formula; symmetry; case; theory; result
ZrHfO4; P-1; interstitial W, ordered alloy; HSE06; closest tungsten–oxygen distance, charge state -2 2.09 Å
ZrSiO4; I41/amd; W on Zr's site; HSE06; "closest tungsten–oxygen distance, charge state +2 1.98 Å; W displacement from the ideal lattice site, charge state +2 0.00 Å; closest tungsten–oxygen distance, charge state +1 2.07 Å; W displacement from the ideal lattice site, charge state +1 0.00 Å; closest tungsten–oxygen distance, charge state 0 2.05 Å; W displacement from the ideal lattice site, charge state 0 0.19 Å"
normal spinel Al2MgO4; -; interstitial W; DD-RSH-CAM; "closest tungsten–oxygen distance, charge state +4 1.94 Å; closest tungsten–oxygen distance, charge state +3 2.05 Å; closest tungsten–oxygen distance, charge state +2 2.10 Å; closest tungsten–oxygen distance, charge state 0 1.83 Å; closest tungsten–oxygen distance, charge state -1 1.90 Å; closest tungsten–oxygen distance, charge state -2 2.01 Å"